Computed values

Q: What does r²SCAN give for tetragonal In₂Cu₂Pt₂ZrHf (P4̄m2)?
A: The mean Bader charge on hafnium atoms is 1.71 e, the mean Bader charge on zirconium atoms is 1.66 e, the mean Bader charge on platinum atoms is -1.69 e, the mean Bader charge on copper atoms is -0.36 e and the mean Bader charge on indium atoms is 0.36 e.

Q: What does r²SCAN give for Sr3In2Si2 (Immm)?
A: The mean Bader charge on strontium atoms is 1.35 e, the mean Bader charge on indium atoms is -0.58 e and the mean Bader charge on silicon atoms is -1.45 e.

Task: estimate the r²SCAN result for La3Ir2Pt2Ge4 (Immm).
Answer: mean Bader charge on lanthanum atoms 1.64 e, mean Bader charge on iridium atoms -0.88 e, mean Bader charge on platinum atoms -1.32 e and mean Bader charge on germanium atoms -0.13 e

Task: estimate the r2SCAN+rVV10 result for monoclinic rubidium lanthanum yttrium telluride (Rb₃LaY₂Te₆) (C2/m).
Answer: mean Bader charge on rubidium atoms 0.78 e, mean Bader charge on lanthanum atoms 1.76 e, mean Bader charge on yttrium atoms 1.89 e and mean Bader charge on tellurium atoms -1.31 e

Q: What does r2SCAN+rVV10 give for triclinic C₃H₇NO (P1̄)?
A: The mean Bader charge on carbon atoms is 0.71 e, the mean Bader charge on hydrogen atoms is 0.06 e, the mean Bader charge on oxygen atoms is -1.26 e and the mean Bader charge on nitrogen atoms is -1.30 e.

Task: estimate the r2SCAN+rVV10 result for orthorhombic Ba-Sr-Ir compound BaSr₃Ir (Cmcm).
Answer: mean Bader charge on barium atoms 0.74 e, mean Bader charge on strontium atoms 0.62 e and mean Bader charge on iridium atoms -2.61 e

Q: What does r²SCAN give for rhombohedral Y-Ru-Ir compound Y₂Ru₃Ir (R3̄m)?
A: The mean Bader charge on yttrium atoms is 1.65 e, the mean Bader charge on ruthenium atoms is -0.67 e and the mean Bader charge on iridium atoms is -1.29 e.

Q: What does r2SCAN+rVV10 give for Ba2PdBi5 (I4mm)?
A: The mean Bader charge on barium atoms is 1.24 e, the mean Bader charge on palladium atoms is -0.60 e and the mean Bader charge on bismuth atoms is -0.38 e.

Task: estimate the r²SCAN result for LiGaSe2 (Pna21).
Answer: mean Bader charge on lithium atoms 0.88 e, mean Bader charge on gallium atoms 1.12 e and mean Bader charge on selenium atoms -1.00 e

Task: estimate the r²SCAN result for orthorhombic La-Pd-Ag compound La₃PdAg₂ (Cmmm).
Answer: mean Bader charge on lanthanum atoms 1.32 e, mean Bader charge on palladium atoms -1.61 e and mean Bader charge on silver atoms -1.17 e

Q: What does r²SCAN give for monoclinic Y-Co-Au compound Y₃CoAu (C2/m)?
A: The mean Bader charge on yttrium atoms is 1.36 e, the mean Bader charge on cobalt atoms is -2.07 e and the mean Bader charge on gold atoms is -2.01 e.

Q: What does r²SCAN give for CaAgZnIn (F-43m)?
A: The mean Bader charge on calcium atoms is 1.32 e, the mean Bader charge on silver atoms is -0.67 e, the mean Bader charge on zinc atoms is -0.41 e and the mean Bader charge on indium atoms is -0.24 e.

Task: estimate the r²SCAN result for tetragonal Zr-Cd compound Zr₂Cd (I4/mmm).
Answer: mean Bader charge on zirconium atoms 0.45 e and mean Bader charge on cadmium atoms -0.83 e

Q: What does r²SCAN give for SrAg2In2 (I4/mmm)?
A: The mean Bader charge on strontium atoms is 1.43 e, the mean Bader charge on silver atoms is -0.73 e and the mean Bader charge on indium atoms is 0.01 e.

Task: estimate the r²SCAN result for monoclinic yttrium scandium sulfide (Y₅ScS₆) (C2/m).
Answer: mean Bader charge on yttrium atoms 1.73 e, mean Bader charge on scandium atoms 1.62 e and mean Bader charge on sulfur atoms -1.71 e

Q: What does r²SCAN give for orthorhombic lithium strontium plutonium nitride (LiSrPu₂N₄) (Cmcm)?
A: The mean Bader charge on lithium atoms is 0.84 e, the mean Bader charge on strontium atoms is 1.50 e, the mean Bader charge on plutonium atoms is 2.04 e and the mean Bader charge on nitrogen atoms is -1.61 e.

Q: What does r²SCAN give for orthorhombic lithium thiophosphate (Li₃PS₄) (Pmn2₁)?
A: The mean Bader charge on lithium atoms is 0.89 e, the mean Bader charge on phosphorus atoms is 1.63 e and the mean Bader charge on sulfur atoms is -1.07 e.

Task: estimate the r²SCAN result for orthorhombic Sn₂O₉P₂ (Pnma).
Answer: mean Bader charge on tin atoms 2.70 e, mean Bader charge on phosphorus atoms 3.89 e and mean Bader charge on oxygen atoms -1.46 e

Task: estimate the r²SCAN result for cubic copper hafnium sulfide (CuHf₄S₈) (F4̄3m).
Answer: mean Bader charge on copper atoms 0.61 e, mean Bader charge on hafnium atoms 2.18 e and mean Bader charge on sulfur atoms -1.17 e

Task: estimate the r²SCAN result for Mg4In2N (I41/amd).
Answer: mean Bader charge on magnesium atoms 1.60 e, mean Bader charge on indium atoms -1.89 e and mean Bader charge on nitrogen atoms -2.60 e

Q: What does r²SCAN give for orthorhombic Ta₂LiSbO₈ (Cmmm)?
A: The mean Bader charge on lithium atoms is 0.91 e, the mean Bader charge on tantalum atoms is 3.04 e, the mean Bader charge on antimony atoms is 3.15 e and the mean Bader charge on oxygen atoms is -1.27 e.

Q: What does r²SCAN give for filled skutterudite Fe₄NdP₁₂?
A: The mean Bader charge on neodymium atoms is 1.72 e, the mean Bader charge on iron atoms is 0.28 e and the mean Bader charge on phosphorus atoms is -0.24 e.

Task: estimate the r²SCAN result for rhombohedral LaPb₂SbO₆ (R3̄).
Answer: mean Bader charge on lead atoms 1.35 e, mean Bader charge on lanthanum atoms 2.17 e, mean Bader charge on antimony atoms 3.03 e and mean Bader charge on oxygen atoms -1.32 e

Task: estimate the r2SCAN+rVV10 result for orthorhombic cesium palladium selenide (Cs₂Pd₃Se₄) (Fmmm).
Answer: mean Bader charge on cesium atoms 0.79 e, mean Bader charge on palladium atoms 0.10 e and mean Bader charge on selenium atoms -0.47 e

Q: What does r²SCAN give for YMn2Si3 (Cmcm)?
A: The mean Bader charge on yttrium atoms is 1.66 e, the mean Bader charge on manganese atoms is -0.03 e and the mean Bader charge on silicon atoms is -0.53 e.

Task: estimate the r²SCAN result for hexagonal Zr-Pd-Ga compound Zr₂PdGa₃ (P6₃/mmc).
Answer: mean Bader charge on zirconium atoms 1.20 e, mean Bader charge on palladium atoms -1.15 e and mean Bader charge on gallium atoms -0.42 e

Task: estimate the r²SCAN result for tetragonal Cr-Co-Rh compound CrCoRh₂ (I4/mmm).
Answer: mean Bader charge on chromium atoms 0.93 e, mean Bader charge on cobalt atoms 0.27 e and mean Bader charge on rhodium atoms -0.60 e

Task: estimate the r2SCAN+U result for tetragonal UKSi₂O₇ (P4/mbm).
Answer: mean Bader charge on potassium atoms 0.90 e, mean Bader charge on uranium atoms 2.98 e, mean Bader charge on silicon atoms 3.34 e and mean Bader charge on oxygen atoms -1.51 e

Q: What does r2SCAN+rVV10 give for monoclinic Sr₃B₂Se₆ (C2/c)?
A: The mean Bader charge on strontium atoms is 1.52 e, the mean Bader charge on boron atoms is 0.87 e and the mean Bader charge on selenium atoms is -1.05 e.

Q: What does r²SCAN give for rhombohedral lithium protactinium ruthenium oxide (Li₂PaRuO₆) (R3̄)?
A: The mean Bader charge on lithium atoms is 0.90 e, the mean Bader charge on protactinium atoms is 3.00 e, the mean Bader charge on ruthenium atoms is 2.19 e and the mean Bader charge on oxygen atoms is -1.17 e.

Task: estimate the r²SCAN result for Li2PtH2 (Immm).
Answer: mean Bader charge on lithium atoms 0.87 e, mean Bader charge on platinum atoms -0.83 e and mean Bader charge on hydrogen atoms -0.46 e

Task: estimate the r2SCAN+rVV10 result for C18H16Cl2N4O2S2 (P-1).
Answer: mean Bader charge on carbon atoms 0.29 e, mean Bader charge on hydrogen atoms 0.18 e, mean Bader charge on oxygen atoms -1.21 e, mean Bader charge on nitrogen atoms -1.30 e, mean Bader charge on sulfur atoms -0.02 e and mean Bader charge on chlorine atoms -0.23 e